Crystal	Symmetry	System	Method	Remark	Result
coherent Si0.5Ge0.5/Si(001) heterostructure with Si0.5Ge0.5 strained to the substrate	-	Si atom (bonded to 2 Si at 2.37 to 2.50 Å and 1 Ge at 2.42 Å; 2.0 Å from the defect's centre; 2.1 Å into the Si0.5Ge0.5 from the interface) at a Ge vacancy (charge -1; spin moment 1 μB; 3.5 Å into the Si0.5Ge0.5 from the interface) in a stack	PBEsol ΔSCF on HSE06 geometries	atoms' shifts narrowly missed their lab check; one small model of the interface; the frozen core made Si's shifts 12% too large in test molecules	initial-state part of ΔEB(Si 2p) w.r.t. the mean EB of interior sites in Si0.5Ge0.5 with the defect absent 0.20 eV
cubic BAs	F-43m	As on B's site next to Si on B's site, charge -1, atom: Si with 5 As at 2.27 to 2.52 Å, part of the defect	r2SCAN ΔSCF	such values missed their lab check; one k-point can split like atoms by about 0.3 eV; the frozen core may make Si's shifts 10 to 20% too large	initial-state contribution to the Si 2p core-level shift relative to substitutional Si on the B site in charge state +1 -1.25 eV
SiO2 on the basal planes of 4H-SiC	-	Si atom (bonded to 3 C at 1.84 to 1.85 Å; 2.2 Å from the defect's centre; 1.2 Å into the 4H-SiC from the interface at the Si face (0001) of 4H-SiC) at an O vacancy with added F (charge 0; spin moment 1 μB; 1.0 Å into the amorphous SiO2 from the interface at the Si face (0001) of 4H-SiC) in a stack	PBEsol ΔSCF on HSE06 geometries	atoms' shifts narrowly missed their lab check; one small model of the interface; the frozen core made Si's shifts 12% too large in test molecules	Si 2p initial-state shift referenced to the same atom without the defect -0.09 eV; ΔEB^final(Si 2p), screening term only, vs. the same atom without the defect -0.55 eV